First-principles data

| Compound | Case | Functional | Remark | Specific resistance added to the clean boundary's [fΩ m²] | Specific resistance [fΩ m²] | Mean electron reflection probability (incident from the (1 -4 1) grain) [%] | Mean electron reflection probability (incident from the (-11 -4 5) grain) [%] | Landauer conductance per area [×10¹⁵ S/m²] |
|---|---|---|---|---|---|---|---|---|
| interstitial O atom at the boundary between fcc Ir grains meeting on (1 -4 1)/(-11 -4 5), asymmetric Σ27, 35.4° | ML-potential energy ranking 1 of 123 (1 = lowest energy), solute loading 1.06 atoms per nm² | PBEsol + spin-orbit coupling + Landauer transport | the same calculation in r2SCAN missed its lab check on pure metals' clean boundaries | 0.025 | 0.674 | 56.7 | 56.4 | 0.8391 |